Calculated properties

PBE0@PBE predicts that GaAl2Sb3 (P3m1, No. 156) has a calculated energy band gap of 1.55 eV.
HSE06@PBE predicts that Ge2N2O (Imm2, No. 44) ([010] axis strained uniaxially by +3%) has a calculated energy band gap of 3.57 eV.
rev-vdW-DF2 gives Ge2Sb2Se2Te3 (Cm, No. 8) ((001) in-plane biaxial strain of +2.4%) a calculated energy band gap of 0.00 eV.
DFT (r2SCAN) gives Nb3VCN3 (Pmm2) (+1% uniaxial strain along [010]) a calculated energy band gap of 0.00 eV.
DFT (LDA) predicts that MgPbS2 (P4/mmm) has a calculated energy band gap of 0.00 eV.
rVV10 gives ordered BeSe0.25Te0.75 (P-4m2, No. 115) a calculated energy band gap of 1.79 eV.
DFT (LDA) predicts that an ultrathin sheet of SnVS2Se2 has a calculated energy band gap of 0.00 eV.
DFT (PBEsol) predicts that Zr2GeSiO8 (R3m, No. 160) (pressure: 1.5 GPa) has a calculated energy band gap of 4.71 eV.